When Ba3Ge2La2Se4 [R-3m, #166] is calculated with r²SCAN+rVV10, from the optical spectrum, the intraband plasma energy ħω_p is 2.00 eV.
We ran r²SCAN, from the optical spectrum on B15H2Nd2Sr [I4/mmm, #139] and found that its intraband plasma energy ħω_p is 4.00 eV.
When BaCsO6TaW [F-43m, #216] is calculated with r²SCAN, from the optical spectrum, the intraband plasma energy ħω_p is 2.79 eV.
When LiPt2Ga4 [R-3m] is calculated with r²SCAN, from the optical spectrum, the intraband plasma energy ħω_p is 7.84 eV.
We ran r²SCAN+rVV10, from the optical spectrum on Ag2AuK2 [Immm, #71] and found that its intraband plasma energy ħω_p is 4.17 eV.
We ran r²SCAN, from the optical spectrum on CuSe2Zn [R3m, #160] and found that its intraband plasma energy ħω_p is 3.06 eV.
When CMg8N4O7TaTi3 [P63mc, #186] is calculated with r²SCAN, from the optical spectrum, the intraband plasma energy ħω_p is 1.91 eV.
When B10Mg7Si2 [Pmn21, #31] is calculated with r²SCAN, from the optical spectrum, the intraband plasma energy ħω_p is 4.23 eV.